Crystal  Symmetry  System  Method  Remark  Result
bare Mo(110)  -  surface Mo atom (bonded to 10 Mo, and to Mo of the adsorbate; level with the adsorbate-free surface's top heavy atom; one of 2 alike) beside reacted MoCl5 (split into ClMo (on Mo) and 4 × Cl (on Mo)), coverage 0.89 per nm²  r2SCAN on r2SCAN+rVV10 geometries  other products may be lower  Bader charge of Mo (ground state) 0.00 e; Bader charge of Mo (with the core hole, counting its charge) -0.47 e
α-Al2O3  -  C–vacancy complex (CAl–VAl), charge 0, spin 1, about C1 symmetry, nucleus: Al with 6 O at 1.81 to 2.05 Å, 4.23 Å from the atom with the most spin  DD-PBE0 on HSE06 geometries  the ground state is unsure; the isotropic part lacks core polarization  isotropic ²⁷Al hyperfine coupling a -11.0 MHz; axial ²⁷Al hyperfine coupling b (A∥ = a + 2b) 0.51 MHz
hcp Ru  P63/mmc  Cr on Ru's site  GGA-PBEsol  -  local moment on the solute 0.0 μB; change in the total moment from the defect 0.0 μB
low quartz (SiO2)  -  Sn–H complex (Sn_Si–H_i), charge 0, spin 1/2, about C1 symmetry, nucleus: Si with 4 O at 1.59 to 1.62 Å, 3.3 Å from the atom with the most spin  DD-PBE0 on HSE06 geometries  the isotropic part lacks core polarization  isotropic ²⁹Si hyperfine coupling a -8.15 MHz; axial ²⁹Si hyperfine coupling b (A∥ = a + 2b) -1.46 MHz
bare (010) surface of NiSi (space group Pnma, b < a and b < c)  -  C atom (bonded to 2 O and C, and to Si of the surface) of intact adsorbed CF3COOH, adsorption density 0.89 nm⁻²  RPBE ΔSCF on r2SCAN+rVV10 geometries  its lab check passed, but had no case like this; the thin slab distorts; the surface is metastable, as it has a lower form; at best metastable, as a reacted form is lower  core-level C 1s binding energy (from the Fermi level, calibrated to one measured line) 287.19 eV
diamond cubic Si  Fd-3m  B on Si's site next to interstitial O, charge -1, atom: O with 2 Si at 1.61 to 1.62 Å, part of the defect  PBEsol ΔSCF on r2SCAN geometries  such values missed their lab check; one k-point can split like atoms by about 0.3 eV  core-level O 1s binding-energy shift (relative to interstitial O at charge 0) -0.36 eV
a-In2O3  -  O atom (bonded to 4 In at 2.04 to 2.29 Å), melt-quench model no. 1, without defects  HSE06 on r2SCAN geometries  such values missed their lab check; a learned potential made the glass  quadrupole coupling C_Q of ¹⁷O -4.11 MHz
beta-Ga2O3  C2/m  vacancy of O, on the O site with 3 Ga neighbours at a mean 1.91 Å, net spin 0 μB at charge +2 and 1 μB at charge +1, in a metastable form at charge +2  HISS  one charge is never the lowest (negative U); one vibration describes it poorly; such values missed their lab check  Huang Rhys factor (charge +2, from the geometry of charge +1) 110; effective phonon energy (charge +2, along the +2/+1 configuration coordinate) 16 meV; effective phonon energy (charge +1, along the +2/+1 configuration coordinate) 24 meV
product complex in the MoO2(SiH3)I + SiH3I silylation channel of the gas-phase MoO2I2 + Si2H6 reaction  -  spin singlet  r2SCAN-D4//ωB97X-D3(BJ)  not checked against measurements  enthalpy at 298 K relative to the separated reactants 59.5 kJ/mol
β-Si3N4(0001) surface with OH and NH densities of 6.0 and 6.0 nm⁻², respectively  -  reaction O-H* + HfCpCl3 → O-Hf(C5H5)Cl2* + HCl (HfCpCl3 = trichloro(cyclopentadienyl)hafnium), in-plane cell area 1.50 nm², pressure of the gas 10 Pa  transition-state theory on optB88-vdW//r2SCAN+rVV10  r2SCAN+rVV10 missed its lab check on sticking probabilities; includes a surface proton's move; the slab has a lower form  log10 of the net rate per site in s⁻¹, ignoring competing reactions (150 °C) 0.7; log10 of the net rate per site in s⁻¹, ignoring competing reactions (250 °C) 0.3; log10 of the net rate per site in s⁻¹, ignoring competing reactions (350 °C) -0.1; log10 of the net rate per site in s⁻¹, ignoring competing reactions (450 °C) -0.3
polar orthorhombic ZrO2 whose cation sites are 6.25% Al and 3.12% Ce, with 1.56% of the O sites vacant to compensate  -  no applied stress, random alloy modelled by one Zr29Al2CeO63 SQS, single-domain, axis convention: 1 the longest axis, 3 parallel to P on the fluorite-referenced branch  r2SCAN+rVV10  not checked against measurements  piezoelectric constant e33 -1.80 C/m²; piezoelectric constant e31 -1.34 C/m²; piezoelectric constant e32 -1.82 C/m²; piezoelectric constant e15 -0.13 C/m²; piezoelectric constant e24 0.85 C/m²
MoCl5 adsorbed on the clean Co(0001) surface  -  not dissociated, surface concentration 1.19E14 cm-2  r2SCAN+rVV10  this method missed its lab check; at best metastable, as a reacted form is lower in r2SCAN+rVV10  adsorption energy (negative if bound) -4.73 eV
Pca2₁ Hf0.5Zr0.5O2 with 3.12% Be on cation sites, compensated by vacancies on 1.56% of O sites  -  (001)-oriented film, ε = -2% (biaxial), one Zr16Hf15BeO63 special quasirandom structure, monodomain, x1 along the long cell axis, x3 along P referenced to fluorite  GGA-PBEsol  not checked against measurements; functionals disagree widely  piezoelectric constant d33,f of a clamped film (along its normal) -2.49 pm/V
low-density amorphous InGaZnO4 (5.24 g/cm³)  -  In atom (bonded to 5 O; 3.51 Å from the defect) at interstitial H (charge -1; as H on metal; nearest metals Zn at 1.7 Å, Zn at 1.8 Å, Ga at 3.3 Å, In at 3.5 Å and In at 3.6 Å)  r²SCAN  such values missed their lab check, which had only other elements; a learned potential made the glass; usually not the lowest form at this charge; includes a lasting rearrangement of the glass  quadrupole coupling C_Q of ¹¹⁵In -197 MHz; field-gradient asymmetry η 0.21
gas-phase reaction Al(C2H5)2I → Al(C2H5)2 + I  -  -  r2SCAN-D4//PBE0-D3(BJ)  not checked against measurements  reaction enthalpy at 298 K 354.8 kJ/mol
OH-terminated m-HfO2(-111) (terminal OH: 2.3 nm⁻², bridging OH: 2.3 nm⁻²)  -  C atom (in C12H14Hf; bonded to 3 C and Hf; C-C 1.41 to 1.49 Å, C-Hf 2.62 Å) of the adsorbed product of the step O-H* + O-Hf(MeCp)2(OMe)* → (O)2Hf(MeCp)2* + MeOH (earlier: Hf(MeCp)2Me(OMe) binds at O-H and loses Me as CH4), adsorption density 0.76 nm⁻²  PBEsol ΔSCF on r2SCAN+rVV10 geometries  not checked against measurements; the product may have lower forms  core-level C 1s binding-energy shift (relative to C bonded to 3 C and Hf in gaseous Hf(MeCp)2Me(OMe)) -0.20 eV
gaseous Zr(NHMe)4  -  name: tetrakis(methylamido)zirconium  ωB97M-V//ωB97X-D3(BJ)  more diffuse functions might bind the anion more; the ion is at best metastable  Zr 4d share of the extra electron's orbital in the relaxed anion 50 %; Zr 5s share of the extra electron's orbital in the relaxed anion 24 %; N 2p share of the extra electron's orbital in the relaxed anion 4 %; share of the extra electron's orbital in the relaxed anion that lies outside the free atoms' occupied shells 16 %; root-mean-square radius of the extra electron's orbital in the relaxed anion 2.6 Å
reaction ScCl3* + Al* → ScCl2* + AlCl* on Al/Sc-terminated Al3Sc(111) precovered with 16.4 Al per nm²  -  periodic surface cell of 1.16 square nanometres  rev-vdW-DF2  this method missed its lab check on clean surfaces' barriers; the surface itself rearranges; the layer rearranges into a lower form than its reference  energy of the transition state less that on the clean surface, both relative to the gas 0.23 eV
Mg in place of Si in the a-SiO2 stack between Mo(110) electrodes, with an added 1.8 O/nm²  -  site in the amorphous SiO2 film with 4 O bonds, 3.2 Å from the electrode's outermost plane at interface 1, 8.9×10¹³ cm⁻²  LAK  one site in one model; includes another atom's leaving its site; includes a wider rearrangement of the stack; only its sign was checked against measurements  shift of the electron barrier (positive if the effective work function rises) -0.09 eV
electron-impact ion-pair formation from gas-phase W(CO)2(PH3) producing W(CO)(PH3)⁻ and CO⁺  -  -  CCSD(T)//ωB97X-D3(BJ)  not checked against measurements; some of this molecule's thresholds have a large triples correction  thermochemical threshold energy at 0 K 15.35 eV
In-Ga-Zn oxide (amorphous, 4:1:1 metal atomic ratio)  -  In atom (bonded to 6 O at 2.14 to 2.30 Å) (the higher in coupling of 2 such), melt-quench model no. 4, without defects  r²SCAN  such values missed their lab check, which had only other elements; a learned potential made the glass  quadrupole coupling C_Q of ¹¹⁵In 94 MHz; field-gradient asymmetry η 0.58
Pca2₁ Hf0.5Zr0.5O2 with 18.8% Al on cation sites, compensated by vacancies on 4.69% of O sites  -  stress-free, Hf13Zr13Al6O61 SQS supercell, one configuration  HSE  not checked against measurements  lattice constant a 5.197 Å; lattice constant b 4.980 Å; lattice constant c 5.078 Å
ion-pair production in the gas phase (e + SiCl2(NH2)2 → SiCl(NH2)2⁺ + Cl⁻ + e)  -  -  ωB97M-V//ωB97X-D3(BJ)  not checked against measurements  thermochemical threshold energy at 0 K 7.50 eV
reaction Mo((CH3)3CNH)(NH3)* → Mo((CH3)3CNH)(NH2)* + H* on Mo/N-terminated β-Mo2N(001)  -  -  r2SCAN+rVV10//rev-vdW-DF2  the same calculation in rev-vdW-DF2 missed its lab check; the program warned about an electronic state  activation barrier from the adsorbed reactant 0.59 eV